When a Zn atom (neighbours O at 1.97, 2.00 and 2.07 Å; H at 1.65 Å; nearest metal Zn at 2.67 Å; 1.65 Å from the defect) at interstitial H (charge -1; as H on metal; nearest metals Zn at 1.6 Å, In at 1.9 Å, Zn at 2.4 Å, Zn at 2.7 Å and In at 2.8 Å) in amorphous InZnO_x (In/Zn = 1/1) is calculated with r2SCAN (remark: not checked against measurements; a learned potential made the glass; usually not the lowest form at this charge; without the cell's charged background, about 0.2 eV higher per unit of positive charge; with the core hole its sign may differ), the initial-state zinc 1s core-electron binding energy minus its mean value in the film without defects is 0.60 eV and the Zn 1s BE shift (initial state only, same atom, defective minus pristine) is 0.62 eV.
We ran PBEsol ΔSCF on r2SCAN+rVV10 geometries on a Hf atom (in C6H16HfN2; bonded to 2 N, and to 3 O of the surface) of reacted Hf(NEtMe)4 (split into C6H16HfN2 (on O and Si) and 2 × C3H8N (on Si)) on dehydrated a-SiO$_{2}$ surface carrying free OH groups (1.4 per nm²) alongside strained, exposed Si atoms (adsorbed at an areal density of 0.69/nm²) (remark: its lab check passed, but had no case like this; one small patch, and a learned potential made the glass; the surface is metastable, as it has a lower form; its calibration, in a metal, may not carry over; other products may be lower; less sure for a transition metal in a compound) and found that its hafnium 4f7/2 ionisation energy referred to the adsorbate-free surface's vacuum level after calibration against a single measured line is 21.04 eV.
We ran LDA on polar orthorhombic (Pca21) HfO$_{2}$ with Si on 6.25% of the cation sites (Hf$_{30}$Si$_{2}$O$_{64}$ SQS (one configuration), (111) film strained biaxially by 0%, collective polarization reversal with role reversal of polar and spacer layers) (remark: not checked against measurements) and found that its energy of the switched state referenced to the as-built state, dopants staying on the same sites is 0.0 meV per formula unit and its half the switched polarization along c is 45.5 μC cm⁻².
We ran scalar-relativistic CCSD(T) on the isolated neutral Na–W diatomic system (lowest electronic state found, relative to the separated-atom limit) (remark: not checked against measurements) and found that its energy relative to the separated atoms at R = 0.3 Å is 4948.8 eV, its energy relative to the separated atoms at R = 0.35 Å is 3286.5 eV, its energy relative to the separated atoms at R = 0.4 Å is 2275.9 eV, its energy relative to the separated atoms at R = 0.45 Å is 1625.4 eV, its energy relative to the separated atoms at R = 0.5 Å is 1181.3 eV and its energy relative to the separated atoms at R = 0.6 Å is 642.5 eV.
When a C atom (in C3H6O2; bonded to 3 H and C) of reacted EtCOOH (inserted into a surface Si-Si bond) on Si(100)-(2×1) with two H atoms per dimer, one at each end (adsorbed at an areal density of 0.85/nm²) is calculated with HSE06 ΔSCF on r2SCAN+rVV10 geometries (remark: not checked against measurements; other products may be lower), the core-level C 1s binding-energy shift (relative to C bonded to 3 H and C in gaseous EtCOOH) is -0.99 eV.
We ran r2SCAN + transition-state theory on interstitial hydrogen in amorphous indium gallium oxide (In:Ga = 1:1) (180-atom cell, configuration 5) (remark: a learned potential made the glass; the activation energy is too high, to judge by measurements) and found that its defect diffusivity at 100 °C in charge state +1, as log10(D in cm²/s) is -17.7, its defect diffusivity at 200 °C in charge state +1, as log10(D in cm²/s) is -14.2, its defect diffusivity at 300 °C in charge state +1, as log10(D in cm²/s) is -12.0 and its defect diffusivity at 400 °C in charge state +1, as log10(D in cm²/s) is -10.3.
When gaseous LaBr (name: lanthanum monobromide) is calculated with ωB97M-V//ωB97X-D3(BJ) (remark: not checked against measurements; spin-contaminated), the vertical detachment energy of the anion is 0.98 eV.
We ran r2SCAN+rVV10 on a short-circuited TiN(111)/AlN(0001)/TiN(111) capacitor with a wurtzite film and Ti-terminated electrodes (6 cation monolayers, single-domain state, abrupt contacts to rs-TiN strained onto the film) (remark: the same calculation in HSE06 missed its lab check; the film is so thin that its interfaces distort its middle; sensitive to spin) and found that its E$_{C}$ − E$_{F}$ at the interface that the polarisation points away from is 2.13 eV, its Schottky barrier for electrons Φ$_{Bn}$ (P toward the contact) is 2.45 eV, its Schottky barrier for holes Φ$_{Bp}$ (P away from the contact) is 2.81 eV and its hole Schottky barrier height with polarization pointing toward the interface is 2.49 eV.
When an Ir interstitial defect in monoclinic hafnium(IV) oxide (space group P2$_{1}$/c, No. 14) (net magnetization 1 μB (q = +4), 0 μB (q = +3)) is calculated with HISS (remark: an unsure charge correction), the ΔQ in the one-dimensional configuration coordinate diagram (+4/+3) is 1.85 amu^½ Å and the largest atomic displacement between the +4 and +3 charge states is 0.07 Å.
When an O atom (neighbours In at 2.04 Å (which has 5 O), In at 2.08 Å (6 O), In at 2.09 Å (5 O)) in amorphous multicomponent oxide with In, Ga and Zn cations in a mole ratio of 10:1:1 (no defects, quench #4) is calculated with r2SCAN ΔSCF (remark: not checked against measurements; a learned potential made the glass), the E$_{B}$(O 1s) − ⟨E$_{B}$(O 1s, defect-free film)⟩ is -0.24 eV.
We ran r2SCAN-D4//ωB97X-D3(BJ) on gas-phase negative ion formation via e⁻ + SiH(OH) → Si(OH)⁻ + H (remark: not checked against measurements) and found that its reaction threshold energy from thermochemistry at 0 K is 2.42 eV.
We ran PBEsol on In substituting for Ru at an ⟨a⟩-type edge dislocation on the prismatic plane in elemental ruthenium (Ru) (space group P6$_{3}$/mmc, No. 194) (Burgers vector b = 1/3⟨11-20⟩, dislocation line ∥ [0001], glide plane (1-100), defect spacing along the line 8.5 Å) and found that its d$_{NN}$(In) at the dislocation core is 2.68 Å, its Löwdin charge on In at the dislocation core is -0.67 e, its lowest-energy site to core center distance is 1.6 Å and its excess Voronoi cell volume at its preferred segregation site in the solute-free core is 21.2 %.
When a Ga atom (neighbours O at 1.83, 1.83 and 1.88 Å; H at 1.56 Å; nearest metal Zn at 2.88 Å; 1.56 Å from the defect) at an O vacancy holding one H (charge 0; as H on metal; the missing O was bonded to 2 Ga and 1 Zn; nearest metals Ga at 1.7 Å, Zn at 1.9 Å, Ga at 1.9 Å, Ga at 2.9 Å and Zn at 3.5 Å) in amorphous multicomponent oxide with In, Ga and Zn cations in a mole ratio of 1:3:2 is calculated with r2SCAN (remark: not checked against measurements; a learned potential made the glass; this method's Ga and In couplings were 30 to 70% too small in two measured radicals; the isotropic part lacks core polarization; this form is never the stable one in HSE06), the isotropic ⁶⁹Ga hyperfine interaction A$_{iso}$ is 497 MHz, the ⁶⁹Ga hyperfine tensor principal component with the smallest absolute value is 477 MHz, the principal value of A(⁶⁹Ga) with the second-largest magnitude is 479 MHz and the gallium-69 principal hyperfine parameter A of largest magnitude is 536 MHz.
We ran LDA on monoclinic P21/c HfO$_{2}$ doped with 12.5% Ce on the cation sites (zero external stress, random alloy modelled by one Hf$_{28}$Ce$_{4}$O$_{64}$ SQS) (remark: not checked against measurements) and found that its mean optical dielectric constant is 5.29.
We ran a collision-limit estimate on CCSD(T)//PBE0-D3(BJ) on the gas-phase reaction [ZnMe(OiPr)]2 → 2 ZnMe(OiPr) (remark: not checked against measurements) and found that its log10 k$_{∞}$ (s⁻¹), upper bound, 200 °C is 0.3, its log10 k$_{∞}$ (s⁻¹), upper bound, 300 °C is 3.7 and its log10 k$_{∞}$ (s⁻¹), upper bound, 400 °C is 6.0.
When SiCl$_{2}$SiCl$_{3}$(a) → SiCl$_{3}$(a) + SiCl$_{2}$(a) at the Si-terminated CoSi$_{2}$(111) surface is calculated with harmonic transition-state theory on rev-vdW-DF2 (remark: this method missed its lab check on barriers), the log10 of the forward rate constant in s⁻¹ at 200 °C is 7.0, the log10 of the forward rate constant in s⁻¹ at 300 °C is 7.9, the log10 of the forward rate constant in s⁻¹ at 400 °C is 8.6 and the log10 of the reverse reaction rate per site in s⁻¹ at unit coverages and 300 °C is 1.5.
When Co(C$_{2}$H$_{5}$)Cl* + H* -> CoCl* + C$_{2}$H$_{6}$* on Al/Co-terminated CoAl (110) is calculated with r2SCAN+rVV10//rev-vdW-DF2 (remark: this method puts whole depositions too far uphill; the energy of spin polarization is rev-vdW-DF2's; the program warned about an electronic state; the slab's lower magnetic state isn't used), the reaction energy for separately adsorbed reactants and products is 0.13 eV.
We ran r2SCAN on the Al self-interstitial in AuAl (space group P2$_{1}$/m, No. 11) (cell_angle_beta 92) (remark: not checked against measurements; a lower path may exist) and found that its migration volume V$_{m}$ across (001) is 8.0 Å3, its Vineyard jump attempt frequency through the (001) plane is 0.25 THz and its magnitude of the imaginary frequency at the saddle point across (001) is 1.0 THz.
We ran r2SCAN+rVV10 on rev-vdW-DF2 geometries on an ordered monolayer of the sulfonic acid C12H26O3S (R-SO3H → RSO3* + ½ H2, R = dodecyl) on adsorbate-free Co(0001) surface (3.81 molecules/nm², 1 per cell) (remark: this kind of calculation missed its lab check; such changes were mostly too negative) and found that its ΔΦ is -0.58 eV.
We ran ωB97M-V without VV10//ωB97X-D3(BJ) on gaseous TaBr2 (name: tantalum dibromide) (remark: a ground state's spin is unsure) and found that its dipole moment is 0.00 D.
When the gas-phase reaction GeH3(NMe2) → GeH2(NMe2) + H is calculated with a collision-limit estimate on ωB97M(2)//PBE0-D3(BJ) (remark: not checked against measurements), the log10 k$_{∞}$ (s⁻¹), upper bound, 200 °C is -20.2, the log10 k$_{∞}$ (s⁻¹), upper bound, 300 °C is -13.7 and the log10 k$_{∞}$ (s⁻¹), upper bound, 400 °C is -9.2.
When Al(C2H5)2Cp adsorbed on Al/Ni-terminated NiAl(110) is calculated with optB88-vdW//rev-vdW-DF2 (remark: the same calculation in rev-vdW-DF2 missed its lab check on binding energies; some starts fell apart, so it may be short-lived), the adsorption free energy in the harmonic approximation at 200 °C and 10 Pa is 0.26 eV, the adsorption free energy in the harmonic approximation at 300 °C and 10 Pa is 0.57 eV and the adsorption free energy in the harmonic approximation at 400 °C and 10 Pa is 0.88 eV.
When the gas-phase dissociative electron attachment e⁻ + SiHEt3 → SiEt3⁻ + H is calculated with CCSD(T)//ωB97X-D3(BJ) (remark: not checked against measurements), the reaction threshold energy from thermochemistry at 0 K is 2.94 eV.
When the reaction N-H* + SiH4 → N-SiH3* + H2 (first ligand exchange) on β-Si$_{3}$N$_{4}$(0001) with mixed NH$_{2}$ (6.0 per nm²) and NH (6.0 per nm²) termination (cell cross-section 1.50 nm² parallel to the surface) is calculated with rev-vdW-DF2//r2SCAN+rVV10 (remark: r2SCAN+rVV10 missed its lab check on barriers), the activation barrier from the adsorbed state is 1.44 eV, the E$_{TS}$ − E(separated reactants) is 1.26 eV, the reverse barrier height with respect to the products in their adsorbed state is 1.87 eV and the overall energy barrier including desorption (largest rise from any state to a later one) is 1.44 eV.